Simulation summary

formula & symmetry & functional & remark & result \\
\hline
Fe(NH$_{3}$)$_{2}$C$_{2}$O$_{4}$ & C2/c, No. 15 & r2SCAN+U+rVV10 & - & average on-site IFC (Fe) 174 N/m; average on-site IFC (C) 865 N/m; average on-site IFC (O) 416 N/m; average on-site IFC (N) 805 N/m; average on-site IFC (H) 269 N/m \\
Ca2V2O7(O2) & C2/c & r²SCAN & - & average on-site IFC (Ca) 121 N/m; average on-site IFC (V) 816 N/m; average on-site IFC (O) 285 N/m \\
vanadyl pyrophosphate ((VO)$_{2}$P$_{2}$O$_{7}$) & Pbcn, No. 60 & r2SCAN+U & - & average on-site IFC (V) 482 N/m; average on-site IFC (P) 999 N/m; average on-site IFC (O) 358 N/m \\
indium vanadate (InVO$_{4}$) & Pnc2, No. 30 & r²SCAN & - & average on-site IFC (In) 248 N/m; average on-site IFC (V) 581 N/m; average on-site IFC (O) 228 N/m \\
BaRhF$_{5}$ & P2$_{1}$2$_{1}$2$_{1}$, No. 19 & r²SCAN & - & average on-site IFC (Ba) 81 N/m; average on-site IFC (Rh) 613 N/m; average on-site IFC (F) 134 N/m \\
La$_{4}$MnSi$_{3}$O$_{13}$ & P6$_{3}$, No. 173 & r2SCAN+U & - & average on-site IFC (La) 196 N/m; average on-site IFC (Mn) 103 N/m; average on-site IFC (Si) 741 N/m; average on-site IFC (O) 251 N/m \\
silver indium sulfide (AgInS$_{2}$) & R$\bar{3}$m, No. 166 & r²SCAN & - & average on-site IFC (Ag) 85 N/m; average on-site IFC (In) 124 N/m; average on-site IFC (S) 137 N/m \\
lanthanum pentaphosphide (LaP$_{5}$) & P2$_{1}$/m, No. 11 & r²SCAN & - & average on-site IFC (La) 112 N/m; average on-site IFC (P) 185 N/m \\
YAsP$_{4}$ & P2$_{1}$/m, No. 11 & r²SCAN & - & average on-site IFC (Y) 119 N/m; average on-site IFC (As) 153 N/m; average on-site IFC (P) 202 N/m \\
NiAs-type titanium arsenide & - & r²SCAN & - & average on-site IFC (Ti) 138 N/m; average on-site IFC (As) 166 N/m \\
Na$_{6}$MnSe$_{4}$ & P6$_{3}$mc, No. 186 & r2SCAN+rVV10 & - & average on-site IFC (Na) 34 N/m; average on-site IFC (Mn) 114 N/m; average on-site IFC (Se) 77 N/m \\
KZn₄B₃O₉ & P2/c, #13 & r²SCAN & - & average on-site IFC (K) 22 N/m; average on-site IFC (Zn) 199 N/m; average on-site IFC (B) 622 N/m; average on-site IFC (O) 340 N/m \\
CoAl3O6 & R3 & r2SCAN+U & - & average on-site IFC (Co) 521 N/m; average on-site IFC (Al) 332 N/m; average on-site IFC (O) 307 N/m \\
HoBi$_{2}$O$_{4}$Cl & P4/mmm, No. 123 & r²SCAN & - & average on-site IFC (Ho) 192 N/m; average on-site IFC (Bi) 226 N/m; average on-site IFC (O) 163 N/m; average on-site IFC (Cl) 31 N/m \\
TaS4 & C2/c & r2SCAN+rVV10 & - & average on-site IFC (Ta) 386 N/m; average on-site IFC (S) 179 N/m \\
MgV$_{2}$O$_{2}$F$_{8}$ & C2/m, No. 12 & r2SCAN+rVV10 & - & average on-site IFC (Mg) 179 N/m; average on-site IFC (V) 763 N/m; average on-site IFC (O) 337 N/m; average on-site IFC (F) 159 N/m \\
CaAu$_{2}$(SO$_{4}$)$_{4}$ & C2/m, No. 12 & r²SCAN & - & average on-site IFC (Ca) 77 N/m; average on-site IFC (Au) 474 N/m; average on-site IFC (S) 1194 N/m; average on-site IFC (O) 379 N/m \\
HgGa$_{2}$Se$_{2}$ & R$\bar{3}$m, No. 166 & r2SCAN+rVV10 & At 298 K the displacement of Hg is too large for harmonic theory to hold & average on-site IFC (Hg) 6 N/m; average on-site IFC (Ga) 156 N/m; average on-site IFC (Se) 133 N/m \\
BaAu$_{2}$GeS$_{4}$ & I222, No. 23 & r2SCAN+rVV10 & - & average on-site IFC (Ba) 47 N/m; average on-site IFC (Au) 119 N/m; average on-site IFC (Ge) 248 N/m; average on-site IFC (S) 142 N/m \\
CuGaSiSe$_{4}$ & I$\bar{4}$, No. 82 & r²SCAN & - & average on-site IFC (Cu) 62 N/m; average on-site IFC (Ga) 151 N/m; average on-site IFC (Si) 235 N/m; average on-site IFC (Se) 143 N/m \\
Nb(S$_{2}$)(P$_{2}$S$_{6}$) & Cmce, No. 64 & r2SCAN+rVV10 & - & average on-site IFC (Nb) 366 N/m; average on-site IFC (P) 376 N/m; average on-site IFC (S) 177 N/m \\
Ba2AgP & R-3m & r2SCAN+rVV10 & - & average on-site IFC (Ba) 59 N/m; average on-site IFC (Ag) 18 N/m; average on-site IFC (P) 64 N/m \\
BGGS (BaGa$_{2}$GeS$_{6}$) & P1, No. 1 & r²SCAN & - & average on-site IFC (Ba) 27 N/m; average on-site IFC (Ga) 193 N/m; average on-site IFC (Ge) 273 N/m; average on-site IFC (S) 143 N/m \\
AlTiN2 & P4/mmm & r²SCAN & - & average on-site IFC (Al) 179 N/m; average on-site IFC (Ti) 266 N/m; average on-site IFC (N) 258 N/m \\